With RPBE ΔSCF on r2SCAN+rVV10 geometries, we obtain for a surface Ru atom (bonded to 9 Ru, and to F of the adsorbate; 1.2 Å below the adsorbate-free surface's top heavy atom; one of 3 alike) beside reacted ClF3 (split into Cl (on Ru) and 3 × F (on Ru)) on Ru(0001) surface with a 1/4 ML p(2×2) oxygen adlayer in hcp hollow sites (coverage 0.99 per nm²) (remark: its lab check passed, but had no case like this; other products may be lower) a core-level Ru 3d5/2 binding energy (from the Fermi level, calibrated to one measured line) of 280.05 eV and a core-level Ru 3d5/2 binding-energy shift (relative to the substrate's own line) of 0.05 eV.